Simulation summary

a SnPt7Sb2(100) slab (space group I4/mmm) (5.9-Å-thick slab) was studied in DFT-PBEsol, where its surface energy equals 1.42 J/m2.
Within HSE12, a Cd4PbTe5(100) slab (space group Imm2) (4.6-Å-thick slab) (remark: doubtful: it includes the strain energy of another functional's geometry) is found to have a surface energy of 0.18 J/m2.
a Cr3C(010) slab (space group Pnma) (16.5-Å-thick slab) was studied in DFT-r2SCAN, where its surface energy equals 3.62 J/m2.
Within DFT (LDA), a BiInO4(100) slab (space group Cmmm) (10.2-Å-thick slab) (remark: doubtful: it includes the strain energy of another functional's geometry) is found to have a surface energy of 1.54 J/m2.
Within PET-OMat-S (machine-learned potential), a ZnSr2GeN(010) slab (space group P21/m) (3.8-Å-thick slab) is found to have a surface energy of 0.58 J/m2.
The (110) surface of AuSn (space group P4/mmm) (14.6 Å film) was studied in PBEsol+D3(BJ) (remark: doubtful: it includes the strain energy of another functional's geometry), where its surface energy equals 1.02 J/m2.
a Cu3Ni2Pt(11-20) slab (space group P3m1) (5.2-Å-thick slab) was studied in DFT-r2SCAN (remark: doubtful), where its surface energy equals 1.97 J/m2.
Within LDA+SOC, the (0001) surface of Fe3As (space group P63/mmc) (6.3 Å film) (remark: doubtful: it includes the strain energy of another functional's geometry) is found to have a surface energy of 1.85 J/m2.
a MgCaBa6(100) slab (space group I4/mmm) (9.5-Å-thick slab) was studied in HSE12s (remark: doubtful: it includes the strain energy of another functional's geometry), where its surface energy equals 0.32 J/m2.
Within DFT-PBEsol, a Ni3CoFe2(100) slab (space group Cmmm) (5.2-Å-thick slab) is found to have a surface energy of 2.81 J/m2.
a Zn4Ni2Y(001) slab (space group P42/mnm) (10.1-Å-thick slab) was studied in DFT-PBEsol, where its surface energy equals 1.59 J/m2.
a Mo2W2V7(100) slab (space group C2/m) (16.2-Å-thick slab) was studied in HSE03 (remark: doubtful: it includes the strain energy of another functional's geometry), where its surface energy equals 3.18 J/m2.
a Co2La3Si2N3(100) slab (space group I4/mmm) (3.8-Å-thick slab) was studied in DFT-r2SCAN, where its surface energy equals 1.44 J/m2.
a hexagonal delafossite CuYO2(11-20) slab (3.5-Å-thick slab) was studied in r2SCAN+D3(BJ) (remark: doubtful: it includes the strain energy of another functional's geometry), where its surface energy equals 1.07 J/m2.
a TaHfScO6(100) slab (space group P42nm) (4.8-Å-thick slab) was studied in DFT (LDA) (remark: doubtful: it includes the strain energy of another functional's geometry), where its surface energy equals 1.47 J/m2.
Within DFT-PBEsol, a SnMgBaAs2(100) slab (space group Cmc21) (4.5-Å-thick slab) is found to have a surface energy of 0.52 J/m2.
an In4AgY5(110) slab (space group P4/mmm) (10.0-Å-thick slab) was studied in DFT-HSE06 (remark: doubtful: it includes the strain energy of another functional's geometry), where its surface energy equals 0.95 J/m2.
Within DFT-HSE06, an In5ZnRh2(001) slab (space group P42/m) (7.1-Å-thick slab) (remark: doubtful: it includes the strain energy of another functional's geometry) is found to have a surface energy of 1.28 J/m2.
Within DFT-r2SCAN, an Al4Ni3Ti(100) slab (space group I4/mmm) (5.8-Å-thick slab) is found to have a surface energy of 1.87 J/m2.
a WTaGe(10-10) slab (space group P-62m) (6.1-Å-thick slab) was studied in optB88-vdW (remark: doubtful: it includes the strain energy of another functional's geometry), where its surface energy equals 2.37 J/m2.
Within DFT-HSE06, a MnOF2(010) slab (space group P21/c) (9.8-Å-thick slab) (remark: doubtful: it includes the strain energy of another functional's geometry) is found to have a surface energy of 0.33 J/m2.
Within DFT-HSE06, the (100) surface of BaAuZn2Si (space group I4mm) (4.4 Å film) (remark: doubtful: it includes the strain energy of another functional's geometry) is found to have a surface energy of 0.81 J/m2.
Within r2SCAN-L, a RbGeF2Cl(010) slab (space group P21/m) (12.0-Å-thick slab) (remark: doubtful: it includes the strain energy of another functional's geometry) is found to have a surface energy of 0.16 J/m2.
a Sc2NO(001) slab (space group C2/c) (4.4-Å-thick slab) was studied in WC (remark: doubtful: it includes the strain energy of another functional's geometry), where its surface energy equals 1.53 J/m2.
a WTi2(010) slab (space group P21/m) (8.9-Å-thick slab) was studied in EAM (force field), where its surface energy equals 1.67 J/m2.
The (001) surface of IrPTe (space group P21/c) (12.1 Å film) was studied in DFT-HSE06 (remark: doubtful: it includes the strain energy of another functional's geometry), where its surface energy equals 1.10 J/m2.
Within r2SCAN+SOC, a PtIrTiMg(100) slab (space group I-4m2) (6.2-Å-thick slab) (remark: doubtful: it includes the strain energy of another functional's geometry) is found to have a surface energy of 2.10 J/m2.
Within r2SCAN+rVV10, an AlNbZrC(11-20) slab (space group P-6m2) (7.9-Å-thick slab) is found to have a surface energy of 2.52 J/m2.
Within DFT-HSE06, a Ti3CN2(110) slab (space group Cmcm) (8.0-Å-thick slab) (remark: doubtful: it includes the strain energy of another functional's geometry) is found to have a surface energy of 2.20 J/m2.
an Y3Sb2Se(11-20) slab (space group P-3m1) (6.4-Å-thick slab) was studied in r2SCAN+D3(BJ)-ATM (remark: doubtful: it includes the strain energy of another functional's geometry), where its surface energy equals 1.23 J/m2.
Within r2SCAN+SOC, the (100) surface of La4BBrCl4 (space group C2/m) (8.6 Å film) (remark: doubtful: it includes the strain energy of another functional's geometry) is found to have a surface energy of 0.13 J/m2.
a Pt4RhV5(110) slab (space group P4/mmm) (3.8-Å-thick slab) was studied in optB88-vdW (remark: doubtful: it includes the strain energy of another functional's geometry), where its surface energy equals 2.62 J/m2.